Computed values

- triclinic AgCuCdSnSeS3 (space group P1), ε_biax = +1.5% in the (010) plane: r²SCAN+D3(BJ)-ATM strain energy 2.262 meV per atom, average of the two in-plane principal stresses (tension taken as positive) 1.037 GPa
- wurtzite cadmium(II) sulfide (space group P63mc), +3% strain along [0001], no Poisson relaxation: optB88-vdW strain energy 5.538 meV per atom, σ (uniaxial, tension positive) 2.571 GPa
- tetragonal Cs2Sr2PBi (space group P4mm), +3% (100) biaxial strain, out-of-plane dimension fixed: PBEsol strain energy 9.134 meV per atom, average of the two in-plane principal stresses (tension taken as positive) 1.057 GPa
- stannite Cu2HgGeS4 (space group I-42m), -2.25% uniaxial strain along [110]: r²SCAN strain energy 2.764 meV per atom, σ (uniaxial, tension positive) -1.958 GPa
- tetragonal Ti2Ru3Al (space group P4/mmm), +3.6% (001) biaxial strain, out-of-plane dimension fixed: HSE06 strain energy 60.26 meV per atom, average of the two in-plane principal stresses (tension taken as positive) 17.57 GPa
- trigonal WMo2S5Te (space group P3m1), +1% (0001) biaxial strain, out-of-plane dimension fixed: r²SCAN+D3(BJ) strain energy 3.079 meV per atom, average of the two in-plane principal stresses (tension taken as positive) 2.545 GPa
- trigonal HfZr2C3 (space group P3m1), ε_biax = +0.8% in the (0001) plane: PBEsol strain energy 1.329 meV per atom, average of the two in-plane principal stresses (tension taken as positive) 1.661 GPa
- CdSiP2 (space group I-42d), +0.5% uniaxial strain along [100]: LDA strain energy 0.114 meV per atom, σ (uniaxial, tension positive) 0.401 GPa